Simulation summary

[r²SCAN] AcGeIrO6 (space group #163): shortest Ge–O distance = 1.90 Å, shortest Ir–O distance = 1.96 Å, shortest Ac–O distance = 2.53 Å
[r2SCAN+rVV10] CsSb2Se4 (space group #2): nearest-neighbour spacing d(Se–Se) = 2.39 Å, shortest Sb–Se distance = 2.57 Å, shortest Cs–Se distance = 3.61 Å
[r2SCAN+rVV10] ZrPaLiSe4 (space group #74): shortest Li–Se distance = 2.53 Å, shortest Zr–Se distance = 2.73 Å, shortest Pa–Se distance = 2.85 Å
[r2SCAN+rVV10] RbTl2PaTe4 (space group P2/m): shortest Pa–Te distance = 2.92 Å, shortest Tl–Te distance = 3.29 Å, shortest Rb–Te distance = 3.49 Å
[r²SCAN] IrCuF6 (space group #15): shortest Cu–F distance = 1.90 Å, shortest Ir–F distance = 1.92 Å
[r²SCAN] NiCo3 (space group #44): nearest-neighbour spacing d(Co–Co) = 2.45 Å, nearest-neighbour spacing d(Ni–Ni) = 2.45 Å
[r²SCAN] Ba6IrAgAu2 (space group R3): shortest Ba–Ir distance = 3.05 Å, shortest Ba–Au distance = 3.28 Å, shortest Ba–Ag distance = 3.42 Å
[r²SCAN] Y4B3C4 (space group P-1): shortest B–C distance = 1.46 Å, shortest Y–C distance = 2.28 Å
[r²SCAN] YPt4Au8 (space group I4/mmm): shortest Pt–Au distance = 2.71 Å, shortest Y–Au distance = 2.99 Å
[r2SCAN+rVV10] Tl4GeBr6 (space group #128): shortest Ge–Br distance = 2.77 Å, shortest Tl–Br distance = 3.26 Å
[r²SCAN] Zr2GaN (space group R3m): shortest Zr–N distance = 2.25 Å, shortest Zr–Ga distance = 2.92 Å
[r²SCAN] Al3Cu12Si (space group #123): nearest-neighbour spacing d(Cu–Cu) = 2.53 Å, shortest Cu–Si distance = 2.53 Å, shortest Cu–Al distance = 2.57 Å
[r²SCAN] VUN2 (space group #62): shortest V–N distance = 2.05 Å, shortest U–N distance = 2.34 Å
[r²SCAN] Li3PaGe2Se6 (space group C2/m): shortest Pa–Se distance = 2.77 Å, shortest Ge–Se distance = 2.80 Å, shortest Li–Se distance = 2.81 Å
[r²SCAN] InPtCa4 (space group #15): shortest Ca–Pt distance = 2.96 Å, shortest Ca–In distance = 3.30 Å
[r2SCAN+rVV10] GdSbO2Br2 (space group #99): shortest Sb–O distance = 2.23 Å, shortest Gd–O distance = 2.29 Å, shortest Gd–Br distance = 3.09 Å, shortest Sb–Br distance = 3.18 Å